Formula & Symmetry & Theory & C$_{abs}$/V of a small sphere in water (400–700 nm) [μm²/μm³] & C$_{abs}$/V of a small sphere in water (700–1350 nm) [μm²/μm³] \\
\hline
SrAgGa2 & R-3m & DFT-r2SCAN & 21 & 8.1 \\
PrNi$_3$In$_6$ & Pmmn & DFT-r2SCAN & 13 & 5.5 \\
Y$_2$HfIr$_4$Si$_3$ & P-4m2 & DFT-r2SCAN & 12 & 6.1 \\
half-Heusler HfRuSb & - & DFT-r2SCAN & 5.6 & 9.3 \\